Ba3NAs [Pm-3m]
functional: PBEsol
remark: doubtful: two programs disagree under PBEsol
mean atomic volume: 31 Å3/atom

KRbSn2O3 [R-3m], +1.6% equibiaxial strain in (0001), other strain components zero
functional: LDA
remark: without LO-TO splitting
maximum zone-center phonon frequency (no LO-TO splitting): 693 1/cm